Computed values

## hexagonal Ti₅V in P6̄2m, hexagonal
optB88-vdW results
remark: doubtful: it includes the strain energy of another functional's geometry
ΔEf: 0.1 eV/atom